Simulation summary

Lu₇Pt₁₆Cu₇BeAl [Imm2, #44]
functional: r²SCAN
net magnetization: 0.00 μ_B/atom